Computed values

When Ni3MnGe2 (P63/mmc, hexagonal) is calculated with r²SCAN, the shear elastic modulus is 57 GPa and the elastic modulus (E) is 151 GPa.

We ran r²SCAN on WSiO5 (Pnma, orthorhombic) and found that its atomic volume is 14.3 Å³/atom.

When Ag4Mg3 (R-3, rhombohedral) is calculated with r²SCAN, the net magnetic moment μ is 0.00 μB per atom.

When ZrMn6GaSi5 (P-6m2) is calculated with r²SCAN, the largest site-resolved magnetic moment is 2.28 μB, the magnetization is 0.00 T, the Fermi-level spin polarization magnitude is 0.00 % and the energy by which FM order is favored over the best competing order is -4 meV per magnetic atom.

We ran r²SCAN on Mo3Ta2 (I4/mmm, tetragonal) and found that its shear elastic modulus is 101 GPa and its elastic modulus (E) is 267 GPa.

When AlCsSe2 (C2/c, monoclinic) is calculated with G₀W₀@r2SCAN (with r2SCAN's spin-orbit coupling added), the calculated lowest direct energy gap at the G0W0 level including spin–orbit interaction is 4.85 eV and the calculated G0W0+SOC direct–fundamental gap difference is 0.01 eV.

When the (101) surface plane of GaPt2Ca2 (C2/c, monoclinic) is calculated with r²SCAN, the work function φ is 3.40 eV.

When SrPd2Zn3 (P6/mmm) is calculated with r²SCAN, the atomic volume is 18.3 Å³/atom.

When Bi5Cu4S10 (C2/m) is calculated with r2SCAN+rVV10, the net magnetic moment μ is 0.00 μB per atom.

When Zr5YN4 (C2/m, monoclinic) is calculated with r2SCANh, the net magnetic moment μ is 0.00 μB per atom.

We ran the study of a defect (r2SCAN+rVV10, against HSE06's band edges) on interstitial palladium in In4CdAs4Se (R3m, rhombohedral) and found that its ΔEf of the defect at midgap under optimal growth conditions for its formation is 1.39 eV and its formation energy of the interstitial with the Fermi level at midgap, referenced to the pure element is 0.73 eV.

We ran r²SCAN on a neutral missing oxygen atom in SnTi3O8 (Cmmm, orthorhombic) (O-rich) and found that its formation enthalpy is 4.00 eV.

When Cr7Zr6 (R-3m, rhombohedral) is calculated with PBEsol, the compression modulus is 161 GPa.

When AgSbSe (Pnma) is calculated with r2SCANh, the calculated band gap is 0.65 eV.

We ran r²SCAN on Er4P3I (P63/mmc, hexagonal) and found that its shear elastic modulus is 46 GPa and its elastic modulus (E) is 114 GPa.

When PdSe (P42/m, tetragonal) (face: (1 1 0), rich: Se) is calculated with r2SCAN+rVV10, the E_surf of the energetically preferred (110) termination in the Se-rich limit is 0.64 J/m^2.

We ran HSE06 on Ga7Ag16TlB8Se32 (I-4, tetragonal) and found that its net magnetic moment μ is 0.00 μB per atom.

We ran r²SCAN on Co2PdS4 (Fd-3m) and found that its atomic volume is 15.5 Å³/atom.

When AlGa2InO6 (C2/c, monoclinic) is calculated with HSE06, the calculated smallest direct gap is 3.86 eV.

We ran r²SCAN on the (31-1) surface plane of Ho2C2Se (C2/c, monoclinic) and found that its work function φ is 2.99 eV.

When Zr2MgN3 (C2/m, monoclinic) (slab: large) is calculated with RPBE, the RPBE adsorption energy of CO is -0.246 eV.

We ran HSE06 on Ca2V2O7 (P-1) and found that its electronic dielectric constant is 3.51, its wavenumber of the lowest optical phonon at the Γ point is 70 cm-1 and its wavenumber of the highest vibrational mode at the Brillouin zone center with TO–LO splitting is 1021 cm-1.

When ZnSc2N (Cmcm, orthorhombic) is calculated with r2SCAN, with faces that a learned potential relaxed and DFT didn't, the E_form of a 5 nm particle from MLFF-relaxed slabs not re-relaxed in DFT is -1.034 eV/atom.

We ran GW (G₀W₀@r2SCAN) on Cd2Si2AsP3 (C2, monoclinic) (start: r²SCAN) and found that its calculated band gap is 2.03 eV.